According to transition-state theory on rev-vdW-DF2//r2SCAN+rVV10, the reaction Mo(cht)(CO)3 → Mo(cht)(CO)2* + CO* (Mo(cht)(CO)3 = tricarbonyl(cycloheptatriene)molybdenum) at a full inhibitor layer of 3-hexyne (bound by hexyne → C6H9* + ½ H2; 3.4 per nm²), less one molecule per cell, on bare tungsten(110) (surface cell area 1.48 nm², p = 10 Pa) (remark: not checked against measurements; a spectator ligand has slipped on or left its metal; from a constrained structure, not a true saddle; the rate leaves out the wait in a deeper state, so may be far too fast; the top may be a constrained point on the way into the layer; with estimated vibrations) has a log10 of the net rate per site in s⁻¹, ignoring competing reactions (150 °C) of -1.5, a log10 of the net rate per site in s⁻¹, ignoring competing reactions (250 °C) of -2.0 and a log10 of the net rate per site in s⁻¹, ignoring competing reactions (350 °C) of -2.3.
According to transition-state theory on rev-vdW-DF2//r2SCAN+rVV10, the reaction O-H* + RuCpEt(CO)2 → O-RuEt(CO)2* + CpH (RuCpEt(CO)2 = dicarbonyl(cyclopentadienyl)(ethyl)ruthenium) at a full inhibitor layer of bis(dimethylamino)dimethylsilane (bound by SiMe2(NMe2)2 + H* → SiC4H12N* + C2H7N; 2.1 per nm²), less one molecule per cell, on amorphous SiO2 with 4.1 OH per nm² (1.45 nm² cell, gas at 10 Pa) (remark: not checked against measurements; one patch of a glass that a learned potential made; the reference layer relaxed to a lower form; the slab has a lower form; with estimated vibrations) has a log10 of the net rate per site in s⁻¹, ignoring competing reactions (150 °C) of -18.6, a log10 of the net rate per site in s⁻¹, ignoring competing reactions (250 °C) of -15.4 and a log10 of the net rate per site in s⁻¹, ignoring competing reactions (350 °C) of -13.3.
At the transition-state theory on HSE06-D3(BJ)//r2SCAN+rVV10 level, the reaction O-[C6H12BO2]* + HfCl4 → O-HfCl3* + [C6H12BO2]Cl at a full inhibitor layer of pinacolborane (bound by HBpin + H* → BC6H12O2* + H2; 3.3 per nm²), less one molecule per cell, on amorphous HfO₂ with 6.7 OH per 100 Å² of surface (surface cell area 1.19 nm², p = 10 Pa) (remark: not checked against measurements; one patch of a glass that a learned potential made; with estimated vibrations) shows a log10 of the net rate per site in s⁻¹, ignoring competing reactions (150 °C) of -5.9, a log10 of the net rate per site in s⁻¹, ignoring competing reactions (250 °C) of -4.9 and a log10 of the net rate per site in s⁻¹, ignoring competing reactions (350 °C) of -4.2.
At the transition-state theory on optB88-vdW//r2SCAN+rVV10 level, the reaction C4H7O2* + H2O → nPrCOOH + OH* at a full inhibitor layer of butanoic acid (bound by nPrCOOH → C4H7O2* + ½ H2; 6.1 per nm²) on bare copper(111) (surface cell area 1.48 nm², p = 10 Pa) (remark: r2SCAN+rVV10 missed its lab check on layers' densities and losses; a higher saddle may lie on the way; a lower path may exist; includes a rearrangement of the surface; may be too slow, as its settled product isn't used) shows a log10 of the net rate per site in s⁻¹, ignoring competing reactions (150 °C) of -4.6, a log10 of the net rate per site in s⁻¹, ignoring competing reactions (250 °C) of -3.4, a log10 of the net rate per site in s⁻¹, ignoring competing reactions (350 °C) of -2.6 and a log10 of the net rate per site in s⁻¹, ignoring competing reactions (450 °C) of -2.1.
According to transition-state theory on optB88-vdW//r2SCAN+rVV10, the reaction HfCp(NMe2)3 → Hf(C5H5)(NMe2)2* + NMe2* (HfCp(NMe2)3 = (cyclopentadienyl)tris(dimethylamido)hafnium) on (2×2)-O/Ru(0001) with 1/4 ML of O at hcp sites (surface cell area 1.01 nm², p = 10 Pa) (remark: r2SCAN+rVV10 missed its lab check on sticking probabilities; crowded by its periodic images; the adsorbed molecule has a nearly broken bond; the product can fall back, so it assumes a further step that takes 1 s) has a log10 of the net rate per site in s⁻¹, ignoring competing reactions (150 °C) of 4.1, a log10 of the net rate per site in s⁻¹, ignoring competing reactions (250 °C) of 4.0, a log10 of the net rate per site in s⁻¹, ignoring competing reactions (350 °C) of 1.0 and a log10 of the net rate per site in s⁻¹, ignoring competing reactions (450 °C) of -1.7.
At the transition-state theory on rev-vdW-DF2//r2SCAN+rVV10 level, the reaction Co(CO)3(NO) → Co(CO)3* + NO* on clean TiN(100) (surface cell area 1.16 nm², p = 10 Pa) (remark: this method missed its lab check on sticking probabilities; its electronic state is in doubt; the adsorbed molecule has a nearly broken bond; the product can fall back, so it assumes a further step that takes 1 s; the saddle may be that of another motion; with estimated vibrations) shows a log10 of the net rate per site in s⁻¹, ignoring competing reactions (150 °C) of 0.2, a log10 of the net rate per site in s⁻¹, ignoring competing reactions (250 °C) of 2.8, a log10 of the net rate per site in s⁻¹, ignoring competing reactions (350 °C) of 3.2 and a log10 of the net rate per site in s⁻¹, ignoring competing reactions (450 °C) of 0.8.